Within r2SCAN+rVV10, a loss peak (mostly the umbrella of CH3 bonded to Si) in the infrared difference spectrum (after less before, reacting groups only, field normal to the surface, 20 cm-1 line width) of the step O-SiMe3* + [AlMe2(OiPr)]2 → O-Al2Me3(OiPr)2* + SiMe4 (earlier: SiMe3(NMe2) binds at O-H and loses NMe2 as HNMe2) on α-cristobalite SiO₂(101) with a single-silanol density of 4.9 nm⁻² (1.6 nm² cell) (remark: not checked against measurements; the product may have lower forms) is found to have an infrared (IR) absorption intensity lost per simulation cell, as for one line of the same height of 16 km/mol.